Formula & Case & Method & Remark & Arrhenius activation energy for reaction from the adsorbed state (250 °C) [eV] & log10 of the rate constant from the adsorbed state in s⁻¹ at 250 °C & Decadic logarithm of the reverse reaction rate constant, k in s⁻¹, at 250 °C & Arrhenius activation energy of the gaseous product's desorption step, 250 °C [eV] & log10 k$_{des}$ (k$_{des}$ in s⁻¹) for the gaseous product at 250 °C & log10 of the reactive sticking coefficient at 250 °C \\
\hline
methyl-functionalized amorphous SiO$_{2}$ (model of SiOCH) with 2.8 Si-CH$_{3}$/nm² and 1.4 OH/nm² & reaction O-H* + Ru(EtCp)2 → O-Ru(EtCp)* + EtCpH (Ru(EtCp)2 = bis(ethylcyclopentadienyl)ruthenium) at a full inhibitor layer of methanesulfonic acid (bound by MeSO3H + OH* → CH3SO3* + H2O; 0.7 per nm²), in-plane cell area 1.45 nm², pressure of the gas 10 Pa & transition-state theory on HSE06-D3(BJ)//r²SCAN+rVV10 & not checked against measurements; one patch of a glass that a learned potential made; the slab may have a lower form; with estimated vibrations & 2.51 & -11.0 & 7.8 & 1.12 & 8.4 & -23.0 \\